First-principles data

[PBEsol] Ga₂NAs [P4̄m2], neutral vacancy on the As sublattice (V_{As}), 32-atom cell: mean outward displacement of first-shell atoms from the defect site = -0.315 Å, maximum change in position of a host atom = 0.504 Å
[PBE] PtPdCd₂ [C2/m], neutral Cd-on-Pd antisite (Cd_{Pd}), 36-atom cell: mean outward displacement of first-shell atoms from the defect site = 0.021 Å, maximum change in position of a host atom = 0.111 Å
[PBE+D3(BJ)] W₂MoVS₈ [Pmm2], neutral vanadium-on-W antisite (site 1 of 2), 24-atom cell: mean outward displacement of first-shell atoms from the defect site = -0.053 Å, maximum change in position of a host atom = 0.055 Å
[PBEsol] hexagonal tungsten(VI) oxide [P6/mmm], neutral vacancy on the O sublattice (V_{O}) (site 1 of 2), 24-atom cell: mean outward displacement of first-shell atoms from the defect site = 0.172 Å, maximum change in position of a host atom = 0.345 Å